Crystal & System & Theory & Remark & Result \\
\hline
α-Al2O3 & vacancy–chlorine defect pair (VO–ClO), net charge +1 e & r2SCAN meta-GGA & such values missed their lab check, which had only other elements & Al 2p XPS binding energy shift from the pristine host (initial-state approximation, one atom 1.3 Å away from the defect center) 0.45 eV; Al 2p binding energy shift from the defect-free crystal in the initial-state approximation, for one atom 2.5 Å from the defect centre (lower value of 2 site types at this distance) 0.44 eV; initial-state ΔE_B(Al 2p) w.r.t. perfect crystal (avg. of 2 atoms at r = 2.5 Å from defect center, higher-valued of 2 site types at this r) 0.54 eV; Al 2p XPS binding energy shift from the pristine host (initial-state approximation, one atom 3.0 Å away from the defect center) 0.30 eV; Al 2p XPS binding energy shift from the pristine host (initial-state approximation, one atom 3.3 Å away from the defect center) 0.47 eV; Al 2p XPS binding energy shift from the pristine host (initial-state approximation, one atom 3.4 Å away from the defect center) 0.67 eV \\
AlN & oxygen–carbon defect pair (ON–CN), net charge 0 e & r2SCAN meta-GGA & such values missed their lab check, which had only other elements & Al 2p XPS binding energy shift from the pristine host (initial-state approximation, one atom 1.2 Å away from the defect center) -0.01 eV; Al 2p XPS binding energy shift from the pristine host (initial-state approximation, one atom 2.1 Å away from the defect center) -0.69 eV; initial-state contribution to the Al 2p XPS binding-energy shift from the pristine crystal, averaged over 2 atoms 2.5 Å from the defect centre 0.69 eV; initial-state contribution to the Al 2p XPS binding-energy shift from the pristine crystal, averaged over 2 atoms 3.0 Å from the defect centre -0.70 eV; Al 2p XPS binding energy shift from the pristine host (initial-state approximation, one atom 3.3 Å away from the defect center) 0.64 eV; Al 2p XPS binding energy shift from the pristine host (initial-state approximation, one atom 4.4 Å away from the defect center) -0.05 eV \\